Crystal, Space group, System, Theory, Remark, Surface energy [J m-2], lab value
perovskite LaScO3, -, "(001) surface plane, 11.3-Å-thick slab", PET-OMat-S+D3(BJ) (machine-learned potential), -, 1.43, -
zinc-blende GaN, -, "(110) surface plane, 4.8-Å-thick slab", PBE, -, 1.77, -
Y2Sc2InN5, C2/m, "(100) surface, 19.2 Å film", PBE, -, 2.59, -
ScNbB2, Pmn2_1, "(100) surface plane, 9.5-Å-thick slab", r2SCAN, -, 2.55, -
Na6SbBi, P-6m2, "(11-20) surface plane, 5.4-Å-thick slab", MACE-MPA-0 (machine-learned potential), -, 0.23, -
InBAsP, Pmn2_1, "(100) surface plane, 3.7-Å-thick slab", PBEsol, -, 0.59, -
rock-salt InN, Fm-3m, "(001) surface, 16.3 Å film", SevenNet-0 (machine-learned potential), -, 0.25, -
Mo, -, "(001) surface plane, 11.0-Å-thick slab", r2SCAN+rVV10, doubtful: it includes the strain energy of another functional's geometry, 3.89, "Mo (bcc, Im-3m): mean surface energy 2.2 J/m²"
NaPb3, Pm-3m, "(111) surface, 8.4 Å film", PET-OMAD-S (machine-learned potential), -, 0.36, -
L12 Au3Li, -, "(111) surface plane, 4.6-Å-thick slab", PW91, doubtful: it includes the strain energy of another functional's geometry, 0.56, -
BaMg2Tl, Fm-3m, "(110) surface, 5.4 Å film", r2SCAN, doubtful: it includes the strain energy of another functional's geometry, 0.32, -
brookite TiO2, Pbca, "(010) surface plane, 13.8-Å-thick slab", AM05, doubtful: it includes the strain energy of another functional's geometry, 0.86, "TiO2 (brookite, Pbca): mean surface energy 1 J/m² (calorimetry)"
GeSiO4, P-42_1m, "(100) surface plane, 4.3-Å-thick slab", PBEsol, -, 1.08, -
rock-salt YN, -, "(110) surface plane, 8.7-Å-thick slab", SCAN, doubtful: it includes the strain energy of another functional's geometry, 2.55, -
marcasite-type FeP2, Pnnm, "(010) surface, 14.1 Å film", r2SCAN+rVV10, doubtful: it includes the strain energy of another functional's geometry, 2.11, -
MgZn2Te3, Imm2, "(100) surface plane, 6.5-Å-thick slab", r2SCAN, -, 0.35, -
low cristobalite (SiO2), -, "(001) surface plane, 15.8-Å-thick slab", PBEsol, -, 2.05, SiO2 (amorphous): mean surface energy 0.26 J/m² (siloxane (Si-O-Si) surface)
SnGeS2, Cm, "(010) surface plane, 7.9-Å-thick slab", vdW-DF2, doubtful: it includes the strain energy of another functional's geometry, 0.17, -
SrSi2, P-3m1, "(11-20) surface plane, 9.9-Å-thick slab", PET-OMAD-S (machine-learned potential), -, 0.65, -
Ag2CO3, P2_1/m, "(001) surface plane, 4.9-Å-thick slab", PBEsol, -, 0.40, -
alpha-WO3, P4/ncc, "(100) surface plane, 8.0-Å-thick slab", PET-OMat-S (machine-learned potential), doubtful, 0.92, -
PtSn4, Ccce, "(001) surface plane, 12.8-Å-thick slab", rev-vdW-DF2, doubtful: it includes the strain energy of another functional's geometry, 0.82, -
Ti2CoPtSi2, P2_1/m, "(010) surface plane, 7.4-Å-thick slab", PBEsol, -, 2.73, -
SrVN2, P2_1/c, "(010) surface plane, 3.7-Å-thick slab", MS2, doubtful: it includes the strain energy of another functional's geometry, 1.05, -
InGaNSb, P3m1, "(11-20) surface plane, 7.7-Å-thick slab", PBEsol, -, 0.22, -
α-ZrSi, Pnma, "(010) surface, 5.7 Å film", PET-OMat-S (machine-learned potential), -, 1.77, -
rock-salt SrTe, -, "(110) surface plane, 4.7-Å-thick slab", PET-OMat-S (machine-learned potential), -, 0.45, -
HfTiGe2Si2, C2, "(100) surface, 8.8 Å film", PET-MAD-S 1.6 (machine-learned potential), -, 1.55, -
pyrite-type AuSb2, -, "(001) surface plane, 6.7-Å-thick slab", PBEsol, -, 0.55, -
MgZn3O4, R3m, "(11-20) surface plane, 6.4-Å-thick slab", SevenNet-l3i5 (machine-learned potential), -, 0.98, -
LaO, Fm-3m, "(110) surface plane, 3.6-Å-thick slab", PBEsol, -, 1.35, -
Ni2AuSn, Cmcm, "(001) surface, 4.3 Å film", MACE-MPA-0 (machine-learned potential), -, 0.95, -